Computed values

single In-for-Si substitution 3.8 Å under the mixed Co–Si termination of CoSi₂(110) by rev-vdW-DF2 → height of In above the clean surface's top atoms -3.71 Å, displacement of In from the lattice site 0.09 Å, distance from In to the nearest Co 2.47 Å, distance from In to the nearest Si 2.72 Å, Bader charge of In 0.48 e, largest displacement of a host atom 0.28 Å